DFT (PBEsol) predicts that ordered Mg0.25Cd0.75Se0.25Te0.75 (No. 8) (remark: doubtful) has a mean electronic relative permittivity of 7.624 and a long-wavelength refractive index (mean over directions) of 2.761. EAM (force field) gives Al12Mo (No. 204) a volume of 18.3 Å³ per atom. BEEF-vdW predicts that Sc2SbO2 (No. 139) has a density of states within about 0.2 eV of the Fermi level of 0.127 states/eV per atom. BEEF-vdW predicts that MnCu2SbS4 (No. 42) (UUD spin structure) has a density of states within about 0.4 eV of the Fermi level of 0.449 states/eV per atom, a spin polarisation near the Fermi level of 13.77 % and a largest spin moment on one atom of 4.006 μB. HISS gives C6H8O4 (No. 1) (at 4 GPa) a theoretical band gap of 5.18 eV. hybrid DFT (HSE06) gives Sc2SbSe (No. 59) a volume of 23.2 Å³ per atom. HISS gives AgAuLa (No. 107) (in the HfAuAg lattice) a theoretical band gap of 0.00 eV. As measured, unstrained WO3 (P21/c) has a smallest direct gap of 3.5 eV (direct optical gap, photoelectrochemical). MS-PBEl predicts that hexagonal tungstic oxide (No. 191) (+2% (11-20) biaxial strain, out-of-plane dimension fixed) has a theoretical smallest direct gap of 1.439 eV. DFT (PBEsol) predicts that ordered CuGa0.5Al0.5S2 (No. 82) has a hole mass (harmonic mean over directions) of 0.501 m_e. r2SCAN+rVV10 gives ordered In2SSe1.5Te0.5 (No. 6) (remark: doubtful: the gap is so narrow that the bands may be inverted) a hole mass (harmonic mean over directions) of 0.467 m_e. DFT (r2SCAN) gives HfBa2OS3 (No. 71) (+1% equibiaxial strain in (001)) an energy relative to the unstrained cell of 2.712 meV/atom and a mean in-plane stress, positive in tension of 1.890 GPa. PET-OMat-S (machine-learned potential) predicts that ordered Ga0.25In0.25Al0.5N (No. 12) has a bulk modulus of 208 GPa. optB88-vdW gives NiCoSe3 (No. 148) an energy of formation of -0.29 eV per atom. DFT (r2SCAN) gives Sn8Bi2AsP3 (Pm) an energy of formation of 0.08 eV per atom. HSE06+D3(BJ) predicts that TaPd3TeSe7 (No. 6) (-2.4% [001] uniaxial strain) has a volume of 20.1 Å³ per atom. DFT-LDA predicts that FeCo3N (Pm-3m) has a lowest optical phonon at the zone centre (negative if imaginary) of 121.2 cm⁻¹. rigid-ion Morse (force field) predicts that ordered BaSn0.5Ge0.5O3 (No. 123) (+2.4% equibiaxial strain in (001)) has a volume of 13.4 Å³ per atom. DFT (r2SCAN) gives Fe2BC (No. 187) (in the Ru2BC lattice) a net moment of 0.97 μB per atom. hybrid DFT (HSE06) gives GaInAg2GeO6 (No. 5) a theoretical smallest direct gap of 2.282 eV and a median energy of the optical transitions of 9.246 eV. TM gives RuMg6S6O2 (No. 139) a volume of 16.5 Å³ per atom. PET-MAD-S 1.6 (machine-learned potential) gives Pb5BeS4Te2 (No. 156) an energy of formation of -0.45 eV per atom. SOGGA predicts that PtMnTe (No. 160) (-1% [1-100] uniaxial strain) has a net moment of 0.00 μB per atom. DFT (r2SCAN) gives Pb2BiTaO6 (P4/mmm) (at 4 GPa) a volume of 14.8 Å³ per atom. SevenNet-l3i5 (machine-learned potential) predicts that TiAg2Sr2Se5 (No. 12) has a volume of 25.0 Å³ per atom.